amorphous indium zinc oxide with an atomic In:Zn ratio of 1:1, O atom (neighbours Zn at 1.94 Å (which has 4 O), Zn at 1.98 Å (5 O), In at 2.11 Å (5 O), In at 2.21 Å (6 O)), defect-free quenched configuration #6, spectral broadening 1 eV, measured ZnO peak used as the energy calibration standard | LAK with a full core hole on r2SCAN geometries (remark: not checked against measurements; a learned potential made the glass) | peak cross-section of the O K-edge absorption (1st of 3 peaks): 1.13 Mb | peak cross-section of the O K-edge absorption (2nd of 3 peaks): 0.83 Mb | peak cross-section of the O K-edge absorption (3rd of 3 peaks): 0.41 Mb
amorphous In-Ga-Zn oxide (In:Ga:Zn = 1:3:6), mean spectrum of 8 random O atoms, defect-free, quenched sample 5, 1 eV broadening, energy scale calibrated to ZnO's measured peak | r2SCAN with a full core hole (remark: not checked against measurements; a learned potential made the glass) | peak cross-section of the O K-edge absorption (the only peak): 1.00 Mb
amorphous mixed oxide of indium, gallium and zinc in the atomic proportions 3:2:1, O atom (neighbours In at 2.13 Å (which has 5 O), In at 2.29 Å (5 O), In at 2.32 Å (6 O), In at 2.33 Å (5 O); 2.4 Å from the defect) at an O vacancy (charge 0; the missing O was bonded to 3 In; nearest metals In at 1.9 Å, In at 1.9 Å, In at 2.5 Å, In at 3.0 Å and Ga at 3.4 Å), 1 eV line broadening, absolute energy scale set by the measured peak of ZnO | r2SCAN with a full core hole (remark: not checked against measurements; a learned potential made the glass) | peak cross-section of the O K-edge absorption (1st of 5 peaks): 1.21 Mb | peak cross-section of the O K-edge absorption (2nd of 5 peaks): 0.60 Mb | peak cross-section of the O K-edge absorption (3rd of 5 peaks): 0.59 Mb | peak cross-section of the O K-edge absorption (4th of 5 peaks): 0.58 Mb | peak cross-section of the O K-edge absorption (5th of 5 peaks): 0.37 Mb
amorphous mixed oxide of indium, gallium and zinc in the atomic proportions 1:1:2, O atom (neighbours Ga at 1.86 Å (which has 4 O), Zn at 1.95 Å (4 O), Zn at 1.97 Å (4 O), Zn at 2.00 Å (4 O)), defect-free quenched configuration #7, spectral broadening 1 eV, measured ZnO peak used as the energy calibration standard | r2SCAN with a full core hole (remark: not checked against measurements; a learned potential made the glass) | peak cross-section of the O K-edge absorption (1st of 3 peaks): 1.22 Mb | peak cross-section of the O K-edge absorption (2nd of 3 peaks): 1.07 Mb | peak cross-section of the O K-edge absorption (3rd of 3 peaks): 0.51 Mb